r2SCAN run on orthorhombic AuCaGe2 (No. 63) finished: reflectance (λ = 450 nm) = 46 %, reflectance (λ = 550 nm) = 41 %, reflectance (λ = 633 nm) = 50 %, reflectance (λ = 650 nm) = 52 %
r2SCAN run on orthorhombic Ga4Ni5Sr2 (No. 69) finished: reflectance (λ = 450 nm) = 40 %, reflectance (λ = 550 nm) = 51 %, reflectance (λ = 633 nm) = 59 %, reflectance (λ = 650 nm) = 60 %
r2SCAN run on orthorhombic Ga5Ni6Mg (No. 65) finished: reflectance (λ = 450 nm) = 39 %, reflectance (λ = 550 nm) = 42 %, reflectance (λ = 633 nm) = 44 %, reflectance (λ = 650 nm) = 45 %
r2SCAN run on Mg8Ag6Zn (R-3) finished: reflectance (λ = 450 nm) = 63 %, reflectance (λ = 550 nm) = 70 %, reflectance (λ = 633 nm) = 76 %, reflectance (λ = 650 nm) = 77 %
r2SCAN run on Ca3Zn2Si4 (C2/m) finished: reflectance (λ = 450 nm) = 42 %, reflectance (λ = 550 nm) = 43 %, reflectance (λ = 633 nm) = 39 %, reflectance (λ = 650 nm) = 39 %
r2SCAN run on tetragonal HfLa3 (No. 139) finished: reflectance (λ = 450 nm) = 70 %, reflectance (λ = 550 nm) = 72 %, reflectance (λ = 633 nm) = 70 %, reflectance (λ = 650 nm) = 71 %
r2SCAN run on tetragonal Zn2Ni9Mn (No. 123) finished: reflectance (λ = 450 nm) = 58 %, reflectance (λ = 550 nm) = 62 %, reflectance (λ = 633 nm) = 67 %, reflectance (λ = 650 nm) = 67 %
r2SCAN run on tetragonal InLa2F2 (No. 139) finished: reflectance (λ = 450 nm) = 39 %, reflectance (λ = 550 nm) = 36 %, reflectance (λ = 633 nm) = 32 %, reflectance (λ = 650 nm) = 31 %